Simulation summary

Crystal, Space group, Theory, Remark, net magnetization [Bohr magnetons per atom]
Tm3As2S3, Amm2, r2SCAN+rVV10, 4f moments left out, 0.0
Ni3Sn, P63/mmc, r2SCAN, -, 0.0
Mg8GeSb, Pmmm, vdW-DF-cx, -, 0.0
LiCuO2, I4_1/amd, HSE06, -, 0.0
AlSi2ON3, P6_3/m, HSEsol, -, 0.0
gallium phosphide (GaP), R3m, r2SCAN, -, 0.0
BiTe2, C2/m, r2SCAN+rVV10, -, 0.0
GdLuO3, R3c, r2SCAN, -, 0.0
Li3B3Te2O12, Ia-3d, r2SCAN, -, 0.0
La2BeO4, P21/c, HSEsol, -, 0.0
Ca2BiO, I4/mcm, rev-vdW-DF2, -, 0.0
yttrium difluoride (YF2), I4/mmm, r2SCAN, the magnetic order is undecided, 0.3